optB88-vdW predicts that a Pb substitutional on Sb (4-fold site) in IrLaPdSb2 (Cmme) (1 of 12 replaced) (remark: doubtful: it includes the strain energy of another functional's geometry) has a ΔE_sub of 0.99 eV.